Formula & Space group & Case & Functional & Result \\
\hline
Al2CoRu & Fm-3m, no. 225 & Ge substitutional on Al, 1 in 16 & PBEsol & unit-cell parameter a 5.814 Å; average nearest-neighbor distance at the 8-coordinate dopant site 2.492 Å; atomic volume change ΔΩ/Ω0 -0.015 % \\
ordered Hf0.2Ti0.8N & I4/m, no. 87 & Zr substitutional on Hf, 25% Zr & BLYP & DOS within ~0.4 eV of EF 0.439 states/eV per atom \\